Formula; Functional; Shortest distance across [Å]; Interface dipole [eV]
BAs(110) with a W5Si3(110) overlayer; r2SCAN+rVV10; 2.09; 0.196